Zr at the vanadium position in CoVSi [P6$_{3}$mc, no. 186] (1/12 substitution) was studied in PBEsol, where its density of electronic states g(E) within roughly 0.4 eV on either side of the Fermi level equals 0.634 states/eV per atom.

Within SCAN, MnCa$_{2}$Br$_{6}$ [C2/m, no. 12] is found to have a computed VBM–CBM gap of 3.03 eV.